Simulation summary

| Crystal | Space group | Functional | V/N [Å3/atom] |
|---|---|---|---|
| MnNaK2Cl6 | I4/m, No. 87 | r²SCAN+U+rVV10 | 24.8 |
| ZnRh2Ti2 | Immm, No. 71 | r²SCAN | 15.4 |
| BiSrBaSbO6 | R3, No. 146 | r²SCAN | 15.3 |
| MgIr6P4 | P-6m2 | r²SCAN | 14.1 |